Calculated properties

EuMg2Pd [Cmcm] | PBE | net spin moment: 0.00 Bohr magnetons per atom
TlSnS$_{2}$ [P$\bar{3}$m1, No. 164] | PBEsol | net spin moment: 0.00 Bohr magnetons per atom
Na$_{3}$Si$_{5}$B$_{36}$O$_{12}$(BO$_{3}$) [Cm, No. 8] | r2SCAN+rVV10 | net spin moment: 0.00 Bohr magnetons per atom
KTi2F6 [Fm-3m] | r2SCAN+U | net spin moment: 0.33 Bohr magnetons per atom
KTlLaNbO5 [P4/nmm] | r2SCAN | net spin moment: 0.00 Bohr magnetons per atom
Y$_{2}$ZnPbBi [R$\bar{3}$m, No. 166] | r2SCAN | net spin moment: 0.00 Bohr magnetons per atom
NbReO$_{4}$Cl$_{4}$ [Amm2, No. 38] | r2SCAN+rVV10 | net spin moment: 0.00 Bohr magnetons per atom
PrMnCo4 [P63/mmc] | r2SCAN (remark: 4f moments left out) | net spin moment: 1.59 Bohr magnetons per atom
CsGdSiO$_{4}$ [I$\bar{4}$, No. 82] | r2SCAN (remark: the magnetic order is undecided) | net spin moment: 1.00 Bohr magnetons per atom
SiP$_{2}$ON$_{4}$ [Pbam, No. 55] | r2SCAN | net spin moment: 0.00 Bohr magnetons per atom
Ag$_{6}$GeO$_{4}$I$_{2}$ [R3, No. 146] | r2SCAN | net spin moment: 0.00 Bohr magnetons per atom
CaZn$_{2}$N$_{2}$ [Ibca, No. 73] | r2SCAN | net spin moment: 0.00 Bohr magnetons per atom
RbCr$_{5}$Se$_{8}$ [P2/m, No. 10] | r2SCAN (remark: the magnetic order is undecided) | net spin moment: 1.07 Bohr magnetons per atom
Hf$_{6}$Pt$_{2}$O [I4/mmm, No. 139] | r2SCAN | net spin moment: 0.00 Bohr magnetons per atom
Lu$_{2}$CdO$_{4}$ [Fd$\bar{3}$m, No. 227] | r2SCAN | net spin moment: 0.00 Bohr magnetons per atom
La$_{2}$SnI$_{2}$ [R$\bar{3}$m, No. 166] | r2SCAN+rVV10 | net spin moment: 0.00 Bohr magnetons per atom
Fe$_{3}$(OH)F$_{5}$ [P1, No. 1] | r2SCAN+U | net spin moment: 0.80 Bohr magnetons per atom
Rb2AgAuBr6 [I4/mmm] | r2SCAN+rVV10 | net spin moment: 0.00 Bohr magnetons per atom
CrVO4-type GaPO$_{4}$ | r2SCAN0 | net spin moment: 0.00 Bohr magnetons per atom
CdBi [R-3m] | r2SCAN | net spin moment: 0.00 Bohr magnetons per atom
CdI2-type GeI$_{2}$ | r2SCAN | net spin moment: 0.00 Bohr magnetons per atom
HfTi$_{2}$Nb$_{4}$P [Cmcm, No. 63] | r2SCAN | net spin moment: 0.00 Bohr magnetons per atom
AcICl3 [P-1] | r2SCAN+rVV10 | net spin moment: 0.00 Bohr magnetons per atom
Ge$_{2}$SeI$_{2}$ [R$\bar{3}$m, No. 166] | r2SCAN+rVV10 | net spin moment: 0.00 Bohr magnetons per atom